Simulation summary

r²SCAN predicts that SrGa4Al8O19 in P6_3/mmc, #194 has a theoretical bandgap of 4.14 eV. rev-vdW-DF2 gives Ge2TeSe in R3m a theoretical bandgap of 0.54 eV. Experimentally, LaMg0.6667Ta0.3333O3 (alloy, perovskite) has an optical gap of 4.6 eV (powder, diffuse reflectance). HSE06 gives La3Mg2TaO9 in P2_1/c, #14 a theoretical bandgap of 5.30 eV. As measured, CuSeO3 (phase not stated) has a band gap of 3.9 eV. r2SCAN+U predicts that orthorhombic perovskite copper selenite has a theoretical bandgap of 1.63 eV. HSE06 predicts that K5(O2)Br3 in P4/mmm, #123 has a theoretical bandgap of 2.99 eV. HSE06 gives MgScAlTiO6 in R3, #146 a theoretical bandgap of 5.34 eV. r²SCAN gives BaPdF6 in R-3m a theoretical bandgap of 2.52 eV. HSE06 predicts that InAl2F9 in P321, #150 has a theoretical bandgap of 7.85 eV. HSE06 gives AlSi2S in P-3m1, #164 a theoretical bandgap of 1.17 eV. HSE06 gives Ba2SiS4 (barium thiosilicate) in Pnma, #62 a theoretical bandgap of 4.08 eV. HSE06+D3 predicts that (CF4)(SF4) in Cmc2_1, #36 has a theoretical bandgap of 7.08 eV. HSE06 gives TiIr2Zn in Fm-3m, #225 a theoretical bandgap of 0.00 eV.